Computed values

According to a model fitted to full electron-phonon transport (PBEsol, on bands fitted to HSE06's, with spin-orbit coupling), CdI2-type GeI$_2$ [No. 164] has a peak power factor with holes of 6.2 μW/(cm K²).

According to a model fitted to full electron-phonon transport (PBEsol, on bands fitted to HSE06's, with spin-orbit coupling), CsKAg2Te2 [P-3m1] has a peak power factor with holes of 10 μW/(cm K²).

According to a model fitted to full electron-phonon transport (PBEsol, on bands fitted to HSE06's, with spin-orbit coupling), PbSnS3 [Pnma] has a peak power factor with holes of 7.9 μW/(cm K²).

At the a model fitted to full electron-phonon transport (PBEsol, on bands fitted to HSE06's, with spin-orbit coupling) level, zinc-blende BePo [F-43m] shows a peak power factor with holes of 30 μW/(cm K²).

According to a model fitted to full electron-phonon transport (PBEsol, on bands fitted to HSE06's, with spin-orbit coupling), Al$_2$Te$_3$ (aluminum telluride) [No. 9] has a peak power factor with holes of 5 μW/(cm K²).

At the a model fitted to full electron-phonon transport (PBEsol, on bands fitted to HSE06's, with spin-orbit coupling) level, Cu$_2$Al$_2$Te$_3$S [No. 5] shows a peak power factor with holes of 13 μW/(cm K²).

At the a model fitted to full electron-phonon transport (PBEsol, on bands fitted to HSE06's, with spin-orbit coupling) level, AgZn$_2$InTe$_4$ (silver zinc indium telluride) [No. 121] shows a peak power factor with holes of 14 μW/(cm K²).